DFT results

formula & space group & case & theory & maximum first-shell bond length around oxygen [Å] & out-of-plane strain ε⊥ for the (001) orientation [%] \\
\hline
orthorhombic NbO2 & Pbca, no. 61 & +2% equibiaxial strain in (001) & DFT (PBE) & 2.224 & -1.463 \\
orthorhombic Ti3N2O3 & Cmc21, no. 36 & +1.6% equibiaxial strain in (001) & DFT (PBE) & 2.221 & -1.170 \\